First-principles data

acetic acid adsorbed on hydroxylated MgO(111), with 13.1 bridging OH per nm², molecularly adsorbed at 1.09 per nm²; HSE06-D3//r2SCAN+rVV10 (remark: not checked against measurements); Ead (negative values indicate attraction to the surface): -0.90 eV
(CH3)3CNH2 adsorbed on Ru(0001) precovered with 1.3 dmpd per nm², 1.59 nm² cell, dmpd: 2,4-dimethylpentadienyl; rev-vdW-DF2 (remark: this method missed its lab check on clean surfaces); adsorption energy, with more negative values meaning stronger binding: -1.23 eV
H2/In0.5Ga0.5As(110) adsorption system with a bare substrate, molecularly adsorbed at 0.69 per nm²; HSE06-D3//r2SCAN+rVV10 (remark: the same calculation in r2SCAN+rVV10 missed its lab check; the alloy is an ordered stand-in); Ead (negative values indicate attraction to the surface): -0.12 eV
ruthenocene adsorbed on clean RuAl(110), molecularly adsorbed at 1.00 per nm²; r2SCAN+rVV10 (remark: this method missed its lab check; partly dissociated, with a bond stretched by over 18%; at best metastable, as a reacted form is lower in r2SCAN+rVV10); Ead (negative values indicate attraction to the surface): -1.87 eV
GaMe3 adsorbed on bare zinc-blende ZnS(110), molecularly adsorbed at 0.82 per nm²; ωB97M-V//r2SCAN+rVV10 (remark: the same calculation in r2SCAN+rVV10 missed its lab check); Ead (negative values indicate attraction to the surface): -0.99 eV
cyclo[CH(CH3)CH2CH2CH2CH2] adsorbed on Al-terminated D023-ZrAl3(110); RPBE//rev-vdW-DF2 (remark: the same calculation in rev-vdW-DF2 missed its lab check); adsorption energy, with more negative values meaning stronger binding: 0.18 eV; formation energy referenced to gas-phase CH4 and H2: 5.03 eV
Ir(hfac)(CO)2 on the Ir(100) surface, hfac: hexafluoroacetylacetonate; RPBE//rev-vdW-DF2 (remark: the same calculation in rev-vdW-DF2 missed its lab check); adsorption energy, with more negative values meaning stronger binding: -0.96 eV; E_form (ref. Ir(s), CH4(g), H2O(g), HF(g), H2(g)): 14.62 eV
WCl5 adsorbed on aminated monoclinic HfO2(001), with 3.8 bridging NH2 and 3.8 bridging OH per nm², coverage 0.95 per nm², intact; ωB97M-V//r2SCAN+rVV10 (remark: not checked against measurements; partly dissociated, with a bond stretched by over 18%; the surface is metastable, as it has a lower form); Ead (negative values indicate attraction to the surface): -2.31 eV
AlH3(N(CH3)3) adsorbed on Al-terminated Al3Ti(110) precovered with 17.1 Al per nm², 1.4 nm² cell; rev-vdW-DF2 (remark: this method missed its lab check on clean surfaces); adsorption energy, with more negative values meaning stronger binding: -0.91 eV; change in adsorption energy relative to the clean surface (positive = weaker binding): 0.54 eV
EtOH adsorbed on amorphous Ta2O5 with 4.7 OH per nm², coverage 0.79 per nm², intact; rev-vdW-DF2//r2SCAN+rVV10 (remark: not checked against measurements; one small patch, and a learned potential made the glass; the surface is metastable, as it has a lower form); Ead (negative values indicate attraction to the surface): -0.90 eV
Co(CO)3(NO) adsorbed on Co/Si-terminated CoSi(100) precovered with 2.6 N(CH3)2 per nm², 1.17 nm² cell; optB88-vdW//rev-vdW-DF2 (remark: the same calculation in rev-vdW-DF2 missed its lab check on clean surfaces; a pose with a barely broken bond is lower; an adsorbed state may be short-lived; it may split as it lands); adsorption energy, with more negative values meaning stronger binding: -2.07 eV
Co(CO)3(NO) adsorbed on Si-terminated CoSi2(111) precovered with 3.6 CO per nm², 1.12 nm² cell; RPBE//rev-vdW-DF2 (remark: the same calculation in rev-vdW-DF2 missed its lab check on clean surfaces); adsorption energy, with more negative values meaning stronger binding: 0.98 eV
HI on Si-terminated tetragonal MoSi2(112) in the presence of preadsorbed iodine (6.5 × 10¹⁴ atoms/cm²), surface cell area 1.24 nm²; optB88-vdW//rev-vdW-DF2 (remark: the same calculation in rev-vdW-DF2 missed its lab check on clean surfaces; the surface itself rearranges; the layer has a lower arrangement that the search missed); adsorption energy, with more negative values meaning stronger binding: -0.34 eV
Ni(CH2CHCH2)2 adsorbed on Ni-terminated δ-Ni2Si(100) (axes b < a < c) precovered with 22.9 Ni per nm², surface cell area 1.05 nm²; optB88-vdW//rev-vdW-DF2 (remark: the same calculation in rev-vdW-DF2 missed its lab check on clean surfaces; close to its periodic image, so may depend on the cell's size; an adsorbed state may be short-lived); adsorption energy, with more negative values meaning stronger binding: -3.63 eV; change in adsorption energy relative to the clean surface (positive = weaker binding): -0.71 eV
Ta(NtBu)(NEt2)3 adsorbed on Si(100)-(2×1), with one F on each dimer atom, molecularly adsorbed at 0.42 per nm²; RPBE-D3//r2SCAN+rVV10 (remark: not checked against measurements; at best metastable, as a reacted form is lower in r2SCAN+rVV10); Ead (negative values indicate attraction to the surface): -0.47 eV
NF3 on the bare palladium (111) surface, molecularly adsorbed at 0.95 per nm²; vdW-DF2 (remark: the same calculation in r2SCAN+rVV10 missed its lab check; at best metastable, as a reacted form is lower in r2SCAN+rVV10); Ead (negative values indicate attraction to the surface): -0.22 eV
SiH3Cl adsorbate on the NiSi(111) slab with mixed Ni–Si termination and a pre-existing Cl adlayer of 6.9 atoms/nm², surface cell area 1.16 nm²; RPBE//rev-vdW-DF2 (remark: the same calculation in rev-vdW-DF2 missed its lab check on clean surfaces); adsorption energy, with more negative values meaning stronger binding: 0.18 eV; change in adsorption energy relative to the clean surface (positive = weaker binding): 0.00 eV
O3/ZrN(100) adsorption system with a bare substrate, molecularly adsorbed at 0.73 per nm²; r2SCAN+rVV10 (remark: this method missed its lab check; the program warned about an electronic state; at best metastable, as a reacted form is lower in r2SCAN+rVV10); Ead (negative values indicate attraction to the surface): -5.98 eV
I_ad on the Si-terminated TaSi2(10-12) slab already carrying 7.9 Br adatoms per nm², surface cell area 1.53 nm²; optB88-vdW//rev-vdW-DF2 (remark: the same calculation in rev-vdW-DF2 missed its lab check on clean surfaces; the surface itself rearranges; the layer rearranges into a higher form than its reference, and a lower one may exist; an adsorbed state may be short-lived; the layer has a lower arrangement that the search missed; may include a further rebuilding of the surface); adsorption energy, with more negative values meaning stronger binding: -1.71 eV; change in adsorption energy relative to the clean surface (positive = weaker binding): 1.04 eV
MoO2Cl2 adsorbate on a substrate-free MoSe2 monolayer, molecularly adsorbed at 0.66 per nm²; r2SCAN+rVV10 (remark: not checked against measurements); Ead (negative values indicate attraction to the surface): -0.43 eV
TiCpCl3 adsorbed on Al-terminated γ-TiAl(110) precovered with 17.5 Al per nm², surface cell area 1.37 nm²; RPBE//rev-vdW-DF2 (remark: the same calculation in rev-vdW-DF2 missed its lab check on clean surfaces; an adsorbed state may be short-lived); adsorption energy, with more negative values meaning stronger binding: 0.05 eV
SiHCl3 adsorbed on bare GaN(10-10), coverage 1.01 per nm², intact; HSE06-D3//r2SCAN+rVV10 (remark: not checked against measurements; at best metastable, as a reacted form is lower in r2SCAN+rVV10); Ead (negative values indicate attraction to the surface): -0.88 eV
AlF adsorbed on Rh(100); optB88-vdW//rev-vdW-DF2 (remark: the same calculation in rev-vdW-DF2 missed its lab check); adsorption energy, with more negative values meaning stronger binding: -3.55 eV; E_form (ref. Al(s), HF(g), H2(g)): -3.70 eV
trimethylgallium (TMGa) on clean Ag(111), molecularly adsorbed at 0.87 per nm²; r2SCAN+rVV10 (remark: this method missed its lab check); Ead (negative values indicate attraction to the surface): -0.82 eV
SiH4 adsorbed on Si-terminated C54-TiSi2(111) precovered with 3.9 (Cp) per nm², surface cell area 1.82 nm²; r2SCAN+rVV10//rev-vdW-DF2 (remark: the same calculation in rev-vdW-DF2 missed its lab check on clean surfaces; the layer has a lower arrangement that the search missed); adsorption energy, with more negative values meaning stronger binding: -0.26 eV
AlI3* on Al/Ir-terminated IrAl(110) precovered with 2.9 CH2CHCH2/nm², surface cell area 1.02 nm²; rev-vdW-DF2 (remark: this method missed its lab check on clean surfaces); adsorption energy, with more negative values meaning stronger binding: -2.57 eV
MoCl5 adsorbed on fluorinated rutile TiO2(110), with 5.2 terminal F and 5.2 bridging F per nm², coverage 0.87 per nm², intact; HSE06-D3//r2SCAN+rVV10 (remark: not checked against measurements; the program warned about an electronic state; the gap nearly closes, so it's sensitive to the cell and method; depends on the slab's thickness; the surface is metastable, as it has a lower form); Ead (negative values indicate attraction to the surface): -0.61 eV
CH3 adsorbed on Si-terminated PtSi(011) (b < a < c) precovered with 6.3 Cl nm⁻², surface cell area 1.58 nm²; r2SCAN+rVV10//rev-vdW-DF2 (remark: the same calculation in rev-vdW-DF2 missed its lab check on clean surfaces; the surface itself rearranges); adsorption energy, with more negative values meaning stronger binding: -1.57 eV; change in adsorption energy relative to the clean surface (positive = weaker binding): 1.51 eV
Al(CH3)3 adsorbed on Mo(110) precovered with 10.7 O per nm², 1.12 nm² cell; optB88-vdW//rev-vdW-DF2 (remark: the same calculation in rev-vdW-DF2 missed its lab check on clean surfaces; an adsorbed state may be short-lived; it may split as it lands; the layer has a lower arrangement that the search missed); adsorption energy, with more negative values meaning stronger binding: -1.69 eV
ZrCl4 on fluorinated hexagonal-phase La2O3(0001) with F at a surface density of 15.0 nm⁻², molecularly adsorbed at 0.83 per nm²; rev-vdW-DF2//r2SCAN+rVV10 (remark: not checked against measurements; one of several forms of this termination; the surface is metastable, as it has a lower form; a bond of the surface opens); Ead (negative values indicate attraction to the surface): -1.38 eV
adsorbed PH3 on Al-terminated NiAl(100); rev-vdW-DF2 (remark: this method missed its lab check); adsorption energy, with more negative values meaning stronger binding: -0.88 eV
C2H4 on the bare copper (100) surface, molecularly adsorbed at 0.99 per nm²; rev-vdW-DF2 (remark: the same calculation in r2SCAN+rVV10 missed its lab check); Ead (negative values indicate attraction to the surface): -0.55 eV